First-principles data

1. monoclinic Ga3AlN4 [Pm, No. 6]: r2SCAN+rVV10 formation energy per atom -0.95 eV atom⁻¹